monoclinic PtWTa₂Si₄ (space group Pm, #6)
functional: r2SCAN meta-GGA
density of states within about 0.2 eV of the Fermi level: 0.537 states/eV per atom

cubic InMoTa₂ (space group Fm3̄m, #225)
functional: DFT (PBE)
lowest optical phonon at the zone centre (negative if imaginary): 69.02 cm⁻¹

monoclinic ordered CdMnSe₀.₅Te₁.₅ (space group Cm, #8), ε_biax = +3% in the (001) plane
functional: SevenNet-0+D3(BJ) (machine-learned potential)
energy relative to the unstrained cell: 5.285 meV/atom
mean in-plane stress, positive in tension: 0.880 GPa

monoclinic Cu₅Ni (space group C2/m, #12), ε_biax = +2% in the (001) plane
functional: DFT-LDA
calculated band gap: 0.00 eV

TaVN2 (space group Pmm2)
functional: PET-OMAD-S (machine-learned potential)
shear modulus (Hill average): 214.7 GPa
Young's modulus (Hill average): 522.5 GPa
Poisson's ratio (Hill average): 0.217
longitudinal speed of sound in a polycrystal: 7.261 km/s
transverse speed of sound in a polycrystal: 4.366 km/s
elastic Debye temperature: 676.9 K

tetragonal BaLi₄N₂ (space group I4₁/amd, #141), ε_biax = -0.5% in the (110) plane
functional: DFT (PBEsol)
strain normal to the (110) plane: 0.492 %

tetragonal Li₂PbSbBi (space group P4mm, #99)
functional: vdW-DF-cx
energy of formation: -0.09 eV/atom

Pb3ZrTi2O9 (space group Pmm2)
functional: SCAN
calculated band gap: 2.44 eV